Computed values

Q: What does r²SCAN+rVV10 on rev-vdW-DF2 geometries give for an ordered monolayer of the carboxylic acid C13H23F3O2 (R-COOH → RCOO* + ½ H2, R = 12,12,12-trifluorododecyl) on pristine (111) facet of Ag (remark: not checked against measurements; a small difference, which magnifies errors)?
A: The grafting energy per additional molecule between grafting densities of 3.47 and 3.97 nm⁻² (negative = favourable) is -1.6 eV and the grafting energy per additional molecule between grafting densities of 3.97 and 4.63 nm⁻² (negative = favourable) is -1.5 eV.

Task: estimate the r²SCAN+rVV10 on rev-vdW-DF2 geometries result for an ordered monolayer of the carboxylic acid C7HF5O2 (R-COOH → RCOO* + H*, R = pentafluorophenyl, H* on a surface anion) on bare AlN(10-10) (remark: not checked against measurements; a small difference, which magnifies errors).
Answer: grafting energy per additional molecule between grafting densities of 2.59 and 3.24 nm⁻² (negative = favourable) -5.6 eV and grafting energy per additional molecule between grafting densities of 3.24 and 4.32 nm⁻² (negative = favourable) -3.1 eV

Q: What does r²SCAN+rVV10 on rev-vdW-DF2 geometries give for an ordered monolayer of the carboxylic acid C12H25NO2 (R-COOH → RCOO* + H*, R = 11-aminoundecyl, H* on a surface anion) on clean monoclinic HfO₂(001) (remark: not checked against measurements; the surface may rebuild to a lower form; a small difference, which magnifies errors; at one density or more, includes a rearrangement of the surface)?
A: The grafting energy per additional molecule between grafting densities of 2.53 and 3.79 nm⁻² (negative = favourable) is -3.5 eV.

Task: estimate the rev-vdW-DF2 result for an ordered monolayer of the phosphonic acid C6H7O3P (R-PO(OH)2 → RPO3H* + H*, R = phenyl, H* on a surface anion) on adsorbate-free RuO₂(110) (remark: not checked against measurements; r2SCAN+rVV10's magnetism here may be an artefact; a small difference, which magnifies errors; at one density or more, not every molecule is bonded to the surface; at one density or more, protons moved, so the layer isn't quite the equation's product; at one density or more, without spin, though the layer may be magnetic).
Answer: grafting energy per additional molecule between grafting densities of 3.40 and 5.10 nm⁻² (negative = favourable) -0.9 eV

Task: estimate the rev-vdW-DF2 result for an ordered monolayer of the amine C4H11N (R-NH2 → RNH2*, R = butyl) on pristine (110) facet of Ta (remark: not checked against measurements; a small difference, which magnifies errors).
Answer: grafting energy per additional molecule between grafting densities of 3.72 and 4.35 nm⁻² (negative = favourable) -1.2 eV and grafting energy per additional molecule between grafting densities of 4.35 and 5.21 nm⁻² (negative = favourable) -0.7 eV

Q: What does optB88-vdW on rev-vdW-DF2 geometries give for an ordered monolayer of the thiol C6HF5S (R-SH → RS* + H*, R = pentafluorophenyl, H* on a surface anion) on adsorbate-free GaN(101̄0) (remark: not checked against measurements; a small difference, which magnifies errors)?
A: The grafting energy per additional molecule between grafting densities of 2.43 and 3.04 nm⁻² (negative = favourable) is -3.5 eV and the grafting energy per additional molecule between grafting densities of 3.04 and 4.06 nm⁻² (negative = favourable) is -2.5 eV.

Q: What does BEEF-vdW on rev-vdW-DF2 geometries give for an ordered monolayer of the carboxylic acid C13H26O2 (R-COOH → RCOO* + H*, R = dodecyl, H* on a surface anion) on bare tetragonal SrTiO3(001), TiO2-ended (remark: not checked against measurements; a small difference, which magnifies errors)?
A: The grafting energy per additional molecule between grafting densities of 3.30 and 4.95 nm⁻² (negative = favourable) is -1.1 eV.

Task: estimate the optB88-vdW on rev-vdW-DF2 geometries result for an ordered monolayer of the carboxylic acid C13H26O2 (R-COOH → RCOO* + H*, R = dodecyl, H* on a surface anion) on bare β-Ga2O3(010) (remark: not checked against measurements; the uncoated surface has a lower, rebuilt form; a small difference, which magnifies errors).
Answer: grafting energy per additional molecule between grafting densities of 1.46 and 2.91 nm⁻² (negative = favourable) -3.2 eV and grafting energy per additional molecule between grafting densities of 2.91 and 4.37 nm⁻² (negative = favourable) -3.6 eV

Q: What does rev-vdW-DF2 give for an ordered monolayer of the phosphonic acid C10H6F17O3P (R-PO(OH)2 → RPO3H* + H*, R = 1H,1H,2H,2H-perfluorodecyl, H* on a surface anion) on clean monoclinic ZrO₂(001) (remark: not checked against measurements; the surface may rebuild to a lower form; a small difference, which magnifies errors; at one density or more, protons moved, so the layer isn't quite the equation's product; at one density or more, includes a rearrangement of the surface)?
A: The grafting energy per additional molecule between grafting densities of 2.48 and 3.73 nm⁻² (negative = favourable) is -3.3 eV.

Q: What does rev-vdW-DF2 give for an ordered monolayer of the phosphonic acid C8H19O3P (R-PO(OH)2 → RPO3H* + ½ H2, R = octyl) on pristine (110) facet of Cu (remark: not checked against measurements; a thicker slab binds a little more weakly; a small difference, which magnifies errors)?
A: The grafting energy per additional molecule between grafting densities of 3.19 and 3.72 nm⁻² (negative = favourable) is -3.6 eV and the grafting energy per additional molecule between grafting densities of 3.72 and 4.46 nm⁻² (negative = favourable) is -2.8 eV.

Q: What does optB88-vdW on rev-vdW-DF2 geometries give for an ordered monolayer of the amine C12H27N (R-NH2 → RNH2*, R = dodecyl) on clean rutile TiO₂ (110) surface (remark: not checked against measurements; sensitive to the slab's thickness; a small difference, which magnifies errors)?
A: The grafting energy per additional molecule between grafting densities of 2.61 and 3.49 nm⁻² (negative = favourable) is -2.0 eV.

Task: estimate the optB88-vdW on rev-vdW-DF2 geometries result for an ordered monolayer of the phosphonic acid C11H26NO3P (R-PO(OH)2 → RPO3H* + H*, R = 11-aminoundecyl, H* on a surface anion) on clean rutile SnO₂ (110) surface (remark: not checked against measurements; sensitive to the slab's thickness; a small difference, which magnifies errors; at one density or more, not every molecule is bonded to the surface; at one density or more, a proton has passed between the heads, so the equation gives their average form).
Answer: grafting energy per additional molecule between grafting densities of 3.11 and 4.66 nm⁻² (negative = favourable) -2.7 eV

Q: What does rev-vdW-DF2 give for an ordered monolayer of the aminosilane C22H49NSi (O-H* + R-SiMe2(NMe2) → O-SiMe2R* + HNMe2, R = octadecyl) on hydroxylated α-Al2O3(1-102), with 4.1 terminal OH and 4.1 bridging OH per nm² (remark: not checked against measurements; a small difference, which magnifies errors)?
A: The grafting energy per additional molecule between grafting densities of 2.05 and 2.74 nm⁻² (negative = favourable) is -1.4 eV.

Q: What does optB88-vdW on rev-vdW-DF2 geometries give for an ordered monolayer of the phosphonic acid C12H24F3O3P (R-PO(OH)2 → RPO3H* + ½ H2, R = 12,12,12-trifluorododecyl) on adsorbate-free RuAl(110) (remark: not checked against measurements; r2SCAN+rVV10's magnetism here may be an artefact; a small difference, which magnifies errors)?
A: The grafting energy per additional molecule between grafting densities of 3.19 and 3.99 nm⁻² (negative = favourable) is -2.8 eV.

Task: estimate the optB88-vdW on rev-vdW-DF2 geometries result for an ordered monolayer of the phosphonic acid C8H19O3P (R-PO(OH)2 → RPO3H* + ½ H2, R = octyl) on bare Al(111) (remark: not checked against measurements; a thicker slab binds a little more weakly; a small difference, which magnifies errors).
Answer: grafting energy per additional molecule between grafting densities of 3.63 and 4.15 nm⁻² (negative = favourable) -3.2 eV and grafting energy per additional molecule between grafting densities of 4.15 and 4.84 nm⁻² (negative = favourable) -3.2 eV

Q: What does BEEF-vdW on rev-vdW-DF2 geometries give for an ordered monolayer of the aminosilane C10H17NSi (O-H* + R-SiMe2(NMe2) → O-SiMe2R* + HNMe2, R = phenyl) on Si(111), with one OH on each top Si atom (remark: not checked against measurements; a small difference, which magnifies errors)?
A: The grafting energy per additional molecule between grafting densities of 2.23 and 2.61 nm⁻² (negative = favourable) is 0.4 eV.

Task: estimate the optB88-vdW on rev-vdW-DF2 geometries result for an ordered monolayer of the alcohol C10H5F17O (R-OH → RO* + ½ H2, R = 1H,1H,2H,2H-perfluorodecyl) on pristine (111) facet of Rh (remark: not checked against measurements; a small difference, which magnifies errors).
Answer: grafting energy per additional molecule between grafting densities of 2.30 and 2.68 nm⁻² (negative = favourable) -2.4 eV and grafting energy per additional molecule between grafting densities of 2.68 and 3.22 nm⁻² (negative = favourable) -1.3 eV

Q: What does optB88-vdW on rev-vdW-DF2 geometries give for an ordered monolayer of the phosphonic acid C18H39O3P (R-PO(OH)2 → RPO3* + H2, R = octadecyl) on adsorbate-free NiAl(110) (remark: not checked against measurements; a small difference, which magnifies errors; at one density or more, the molecules pull a cation off the surface, and may etch it)?
A: The grafting energy per additional molecule between grafting densities of 3.46 and 4.33 nm⁻² (negative = favourable) is -1.7 eV.

Task: estimate the optB88-vdW on rev-vdW-DF2 geometries result for an ordered monolayer of the amine C6H7N (R-NH2 → RNH2*, R = phenyl) on bare Mo(110) (remark: not checked against measurements; a small difference, which magnifies errors).
Answer: grafting energy per additional molecule between grafting densities of 4.09 and 4.77 nm⁻² (negative = favourable) -0.5 eV

Q: What does optB88-vdW on rev-vdW-DF2 geometries give for an ordered monolayer of the alcohol C18H38O (R-OH → RO* + ½ H2, R = octadecyl) on pristine (0001) facet of Co (remark: not checked against measurements; a small difference, which magnifies errors)?
A: The grafting energy per additional molecule between grafting densities of 3.81 and 4.76 nm⁻² (negative = favourable) is -2.9 eV and the grafting energy per additional molecule between grafting densities of 4.76 and 5.44 nm⁻² (negative = favourable) is -1.8 eV.

Task: estimate the r²SCAN+rVV10 on rev-vdW-DF2 geometries result for an ordered monolayer of the thiol C2H6S (R-SH → RS* + H*, R = ethyl, H* on a surface anion) on bare wurtzite ZnO(10-10) (remark: not checked against measurements; a small difference, which magnifies errors).
Answer: grafting energy per additional molecule between grafting densities of 2.98 and 3.98 nm⁻² (negative = favourable) -1.9 eV and grafting energy per additional molecule between grafting densities of 3.98 and 4.47 nm⁻² (negative = favourable) -1.6 eV

Q: What does BEEF-vdW on rev-vdW-DF2 geometries give for an ordered monolayer of the phosphonic acid C12H27O3P (R-PO(OH)2 → RPO3H* + ½ H2, R = dodecyl) on bare Pt(111) (remark: not checked against measurements; a small difference, which magnifies errors)?
A: The grafting energy per additional molecule between grafting densities of 3.75 and 4.28 nm⁻² (negative = favourable) is -0.1 eV.

Task: estimate the rev-vdW-DF2 result for an ordered monolayer of the carboxylic acid C9H18O2 (R-COOH → RCOO* + ½ H2, R = octyl) on adsorbate-free ZrN(100) (remark: not checked against measurements; a small difference, which magnifies errors).
Answer: grafting energy per additional molecule between grafting densities of 3.18 and 3.82 nm⁻² (negative = favourable) -3.7 eV and grafting energy per additional molecule between grafting densities of 3.82 and 4.77 nm⁻² (negative = favourable) -3.5 eV

Q: What does optB88-vdW on rev-vdW-DF2 geometries give for an ordered monolayer of the silanetriol C11H27NO3Si (O-H* + R-Si(OH)3 → O-Si(OH)2R* + H2O, R = 11-aminoundecyl) on α-quartz SiO2(0001) with 9.7 geminal silanols per nm² (remark: not checked against measurements; the silanes aren't cross-linked; a small difference, which magnifies errors; at one density or more, includes a rearrangement of the surface)?
A: The grafting energy per additional molecule between grafting densities of 3.25 and 4.87 nm⁻² (negative = favourable) is -2.0 eV.